{"compound": "Ag(111) bonded to antifluorite-structured Na₂O(110)", "method": "r2SCAN+rVV10", "remark": "this method failed a lab check: a work of adhesion's change between two substrates", "work of interfacial separation per unit area [J m-2]": 0.850, "work of adhesion (capped at twice the metal surface energy) [J m-2]": 0.845, "equilibrium contact angle [degrees]": 109}
{"compound": "rhombohedral Ti₂O₃(011̄2)/cubic ZnSe(110)", "method": "r2SCAN+rVV10", "remark": "this method failed a lab check: work of separation", "interface separation energy [J m-2]": 0.474}
{"compound": "Sn(100) on AlF3(11−20) (rhombohedral trifluoride structure)", "method": "r2SCAN+rVV10", "remark": "this method failed a lab check: a work of adhesion's change between two substrates", "work of interfacial separation per unit area [J m-2]": 0.290, "work of adhesion (capped at twice the metal surface energy) [J m-2]": 0.286, "equilibrium contact angle [degrees]": 121}
{"compound": "tetragonal Hf₃Te₂(001)/bcc Mo(100), coincidence cell 3", "method": "r2SCAN+rVV10", "interface separation energy [J m-2]": 1.79, "minimum interfacial distance [Å]": 2.65, "work function of the film minus that of the substrate [eV]": 0.171}
{"compound": "Fm-3m CdO(100) on C2/c BiVO4(010)", "method": "r2SCAN+rVV10", "interface separation energy [J m-2]": 0.867, "minimum interfacial distance [Å]": 2.11, "interface dipole barrier [eV]": -1.26}
{"compound": "monoclinic AsS₂(100)/orthorhombic Ta₃N₅(001)", "method": "r2SCAN+rVV10", "interface separation energy [J m-2]": 1.17, "minimum interfacial distance [Å]": 1.86, "interface dipole barrier [eV]": 0.453}
{"compound": "cubic LaAlO₃(100)/tetragonal Ba₄As₂O(001)", "method": "r2SCAN+rVV10", "interface separation energy [J m-2]": 1.24, "minimum interfacial distance [Å]": 2.62, "interface dipole barrier [eV]": -2.23}
{"compound": "cubic V₃Sb(100)/fcc Cu(100)", "method": "r2SCAN+rVV10", "interface separation energy [J m-2]": 3.09, "minimum interfacial distance [Å]": 2.32, "work function of the film minus that of the substrate [eV]": -0.907}
{"compound": "trigonal ZrS₂(0001)/cubic SrTe(100)", "method": "r2SCAN+rVV10", "interface separation energy [J m-2]": 0.318, "minimum interfacial distance [Å]": 3.38, "interface dipole barrier [eV]": 0.622}
{"compound": "trigonal Mg₄Ta₂O₉(0001)/rhombohedral La₂GeI₂(0001)", "method": "r2SCAN+rVV10", "interface separation energy [J m-2]": 0.288, "minimum interfacial distance [Å]": 3.16, "interface dipole barrier [eV]": 0.195}
{"compound": "zinc-blende BeTe(111)B/rhombohedral RbYS₂(0001)", "method": "r2SCAN+rVV10", "interface separation energy [J m-2]": 0.815, "minimum interfacial distance [Å]": 1.92, "interface dipole barrier [eV]": 5.41}
{"compound": "orthorhombic BaI₂(001)/orthorhombic MgB₄(001)", "method": "r2SCAN+rVV10", "interface separation energy [J m-2]": 0.564, "minimum interfacial distance [Å]": 2.76}
{"compound": "cubic Nb₃Ge(111)/thortveitite-type In₂Si₂O₇(010)", "method": "r2SCAN+rVV10", "remark": "this method failed a lab check: work of separation", "interface separation energy [J m-2]": 3.15}
{"compound": "bcc K(110)/cubic TiC(100)", "method": "r2SCAN+rVV10", "interface separation energy [J m-2]": 0.870, "minimum interfacial distance [Å]": 2.90, "work function of the film minus that of the substrate [eV]": -2.14}
{"compound": "413 MAX phase AlTi₄N₃(0001)/cubic MgAu(111)", "method": "r2SCAN+rVV10", "interface separation energy [J m-2]": 3.38, "minimum interfacial distance [Å]": 2.62, "work function of the film minus that of the substrate [eV]": 0.518}
{"compound": "X₁-La₂SiO₅(100)/orthorhombic OsP₂(010)", "method": "r2SCAN+rVV10", "interface separation energy [J m-2]": 0.882, "minimum interfacial distance [Å]": 1.64, "interface dipole barrier [eV]": -2.87}
{"compound": "fcc Ag(100)/trigonal Pr₂O₂S(0001)", "method": "r2SCAN+rVV10", "remark": "this method failed a lab check: work of separation", "interface separation energy [J m-2]": 0.790}
{"compound": "cubic K₂SiF₆(111)/rhombohedral Al₂O₃(0001)", "method": "r2SCAN+rVV10", "interface separation energy [J m-2]": 0.930, "minimum interfacial distance [Å]": 1.89, "interface dipole barrier [eV]": -1.81}
{"compound": "bcc V(100)/rock-salt NdS(100)", "method": "r2SCAN+rVV10", "interface separation energy [J m-2]": 1.81, "minimum interfacial distance [Å]": 2.60, "work function of the film minus that of the substrate [eV]": 1.76}
{"compound": "fcc Al(110)/hexagonal La₁₀Si₈O₃(101̄0)", "method": "r2SCAN+rVV10", "interface separation energy [J m-2]": 1.64, "minimum interfacial distance [Å]": 1.81, "work function of the film minus that of the substrate [eV]": 1.83}
{"compound": "Tl(0001) bonded to Ga₂O₃(011̄2) (corundum type)", "method": "r2SCAN+rVV10", "remark": "this method failed a lab check: a work of adhesion's change between two substrates", "work of interfacial separation per unit area [J m-2]": 0.670, "work of adhesion (capped at twice the metal surface energy) [J m-2]": 0.668, "equilibrium contact angle [degrees]": 64.9}
{"compound": "cubic HfC(100)/cubic CoSi₂(111)", "method": "r2SCAN+rVV10", "interface separation energy [J m-2]": 2.61, "minimum interfacial distance [Å]": 1.92, "work function of the film minus that of the substrate [eV]": -1.01}
{"compound": "bcc Ta(110)/trigonal Pd₃P₂S₈(0001)", "method": "r2SCAN+rVV10", "remark": "this method failed a lab check: work of separation", "interface separation energy [J m-2]": 2.90}
{"compound": "bilayer NbF4", "method": "r2SCAN+rVV10", "separation work [J m-2]": 0.428, "interlayer gap d_gap (nucleus to nucleus) [Å]": 0.134}
{"compound": "hexagonal Ti₂InN(0001)/hexagonal SrP(101̄0)", "method": "r2SCAN+rVV10", "remark": "this method failed a lab check: work of separation", "interface separation energy [J m-2]": 2.52}
{"compound": "tetragonal CdSnAs₂(110)/cubic BaSnO₃(110)", "method": "r2SCAN+rVV10", "interface separation energy [J m-2]": 1.19, "minimum interfacial distance [Å]": 2.08, "interface dipole barrier [eV]": 0.435}
{"compound": "δ-Ni₂Si(001)/monoclinic MoO₂(101̄)", "method": "r2SCAN+rVV10", "interface separation energy [J m-2]": 2.17, "minimum interfacial distance [Å]": 1.63, "work function of the film minus that of the substrate [eV]": 0.201}
{"compound": "bcc Li(111)/tetragonal Ta₂B(001)", "method": "r2SCAN+rVV10", "interface separation energy [J m-2]": 2.30, "minimum interfacial distance [Å]": 2.29, "work function of the film minus that of the substrate [eV]": -2.61}
{"compound": "Fm-3m Au(111) on Pmn21 TaIrTe4(001)", "method": "r2SCAN+rVV10", "interface separation energy [J m-2]": 0.838, "minimum interfacial distance [Å]": 2.80, "work function of the film minus that of the substrate [eV]": 0.703}
{"compound": "Fm-3m Al(111) on Cmc21 WP2(021), fit 3", "method": "r2SCAN+rVV10", "interface separation energy [J m-2]": 1.70, "minimum interfacial distance [Å]": 2.32, "work function of the film minus that of the substrate [eV]": -1.03}
{"compound": "Rh(001) bonded to orthorhombic perovskite-structured LaInO₃(100)", "method": "r2SCAN+rVV10", "remark": "this method failed a lab check: a work of adhesion's change between two substrates", "work of interfacial separation per unit area [J m-2]": 2.09, "work of adhesion (capped at twice the metal surface energy) [J m-2]": 2.09, "equilibrium contact angle [degrees]": 109}
{"compound": "cubic BaMoO₃(100)/L12 ScRh₃(100)", "method": "r2SCAN+rVV10", "interface separation energy [J m-2]": 3.43, "minimum interfacial distance [Å]": 2.03, "work function of the film minus that of the substrate [eV]": -1.44}